An F atom (bonded to S, and to Hf of the surface) of intact adsorbed SF6 on bare monoclinic HfO2(001) (coverage 0.95 per nm²) was studied in HSE06 ΔSCF on r2SCAN+rVV10 geometries (remark: not checked against measurements; the surface is metastable, as it has a lower form), where its core-level F 1s binding-energy shift (relative to F bonded to S in gaseous SF6) equals -0.55 eV.